Compound	Space group	Case	Method	Remark	Effective mass of electrons [m₀]
PbBi2O4	C2/m	-	HISS	doubtful	0.60
fcc Xe	Fm-3m	-	LDA	-	0.33
ilmenite NiTiO3	R-3	at 12 GPa	r2SCAN	-	1.88
NaBrF2	R-3m	-	SOGGA	-	0.80
LiNbOsSn	F-43m	-	HSE06	-	0.39
Na<sub>2</sub>SrSe<sub>2</sub>	P-3m1, #164	+2% biaxial strain parallel to (11-20), zero out-of-plane strain	mTASK	doubtful	0.69
C5H4N2O3Te2	P-1	-	HSE06+D3(BJ)	doubtful	2.10
ordered AuBTe<sub>0.25</sub>S<sub>0.25</sub>Se<sub>1.5</sub>	P1, #1	-	BEEF-vdW	-	0.48
ordered Zn<sub>0.5</sub>Mg<sub>0.5</sub>Se	Pmc2<sub>1</sub>, #26	-	OFR2	-	0.16
rhombohedral BFO	-	-	r2SCAN	-	3.77
Sr<sub>3</sub>In<sub>4</sub>O<sub>9</sub>	R32, #155	-	LAK	-	0.32
hexagonal mercury oxide	-	biaxially strained by -1.5% in the (10-10) plane	r2SCAN-L	-	2.00
PbAuF<sub>5</sub>	P-1, #2	-	PBEsol	doubtful	0.76
ordered Cd<sub>0.25</sub>Zn<sub>0.75</sub>O	R-3m, #166	-	PBEsol+D3	-	0.15
C<sub>10</sub>H<sub>6</sub>O<sub>2</sub>	P-1, #2	0.5 GPa	rVV10	-	2.05
BaIn<sub>2</sub>O<sub>4</sub>	R-3m, #166	shear strain of +1.8% between the [1-100] and [11-20] directions	r2SCAN+D3(BJ)	-	0.41
Li2HgGeS2Se2	Fmm2	-1% biaxial strain in the (001) plane	r2SCAN	-	0.20
ZnAg<sub>2</sub>SiTe<sub>3</sub>S	P1, #1	-	PBEsol	-	0.10
Ag<sub>2</sub>YGaGeO<sub>6</sub>	C2, #5	-	r2SCAN	-	0.47
InSiO3	P-31m	on the lattice of InGeO3	mTASK	-	0.33
CsHBr<sub>2</sub>	I4/mcm, #140	shear strain of +1.5% between the [110] and [001] directions	PBEsol	-	0.35
PbB<sub>2</sub>O<sub>3</sub>F<sub>2</sub>	P31m, #157	-	rev-vdW-DF2	-	0.98
BiN<sub>9</sub>	R-3, #148	-	r2SCAN+rVV10	-	1.77
lanthanum scandium oxide	P3m1, #156	-	PBEsol	-	1.01